First-principles data

| Compound | Symmetry | Case | Functional | Mean strain normal to the load axis [%] |
|---|---|---|---|---|
| MgSc2Pd3 | P4/mmm | uniaxial [110] strain of +3.6% | r2SCAN | -1.093 |
| Hf2ZrRh | P4/mmm | uniaxial [110] strain of +0.8% | r2SCAN | -0.288 |